DFT results

When GeSn5N8 (Pm) (+1.5% shear strain between [001] and [010]) is calculated with DFT (PBE) (remark: doubtful: the cell may not be fully relaxed), the energy relative to the unstrained cell is 0.370 meV/atom and the shear stress is 0.465 GPa.
When Ge3Si (P-6m2) (+2% uniaxial strain along [0001]) is calculated with PET-OMAD-S (machine-learned potential), the energy relative to the unstrained cell is 3.643 meV/atom and the uniaxial stress, positive in tension is 2.590 GPa.